Simulation summary

| Crystal | Case | Theory | Cl–Si–I interatomic angle [deg] |
|---|---|---|---|
| gaseous SiCl2BrI⁺ | doublet, cation of: bromodichloroiodosilane | ωB97X-D3(BJ) | 112 |